Calculated properties

RPBE at r2SCAN's lattice run on baddeleyite-type hafnia, nitrogen atom occupying an oxygen lattice site neighboring an indium atom occupying a hafnium lattice site, net charge +3, oxygen site of coordination number 3, defect symmetry C1 finished: interatomic distance d_N–O from the defect N, averaged over 2 adjacent O atoms = 1.376 Å